Simulation summary

Y$_{3}$ScO$_{6}$ (yttrium scandium oxide) (R$\bar{3}$, rhombohedral) (+2% strain along [11$\bar{2}$0], no Poisson relaxation) was studied in HISS, where its calculated minimum direct band gap equals 6.918 eV.

Within DD-RSH-CAM+SOC, Ba$_{3}$SiSe$_{5}$ (I4/mcm, tetragonal) is found to have a calculated minimum direct band gap of 2.884 eV. Measurements on Ba3SiSe5 (orthorhombic, Pnma) find a band gap of 2.58 eV.

Within HSE06+D3, Kr (Pm$\bar{3}$n, cubic) (at 3 GPa) is found to have a calculated minimum direct band gap of 8.461 eV. Experiment gives Kr (solid, Fm-3m) at ambient pressure a band gap of 11.61 eV.

Within TASK, SrCoO$_{6}$Br (P312, trigonal) (-1% uniaxial deformation along [0001]) is found to have a calculated minimum direct band gap of 1.585 eV.